Calculated properties

Compound  Symmetry  Method  Average bond length from In to its 14 closest atoms [Å]
Ga$_{2}$InFe$_{13}$  Amm2  r2SCAN  2.747